Computed values

CdCo<sub>2</sub>F<sub>6</sub> (P-31m), (10-10) surface, 9.0 Å thin film | r2SCAN+rVV10 | magnetic moment 0.67 Bohr magnetons per atom
Ba<sub>2</sub>NiF<sub>6</sub> (P-3m1), (0001) surface, 9.0 Å thin film | r2SCAN+rVV10 | magnetic moment 0.22 Bohr magnetons per atom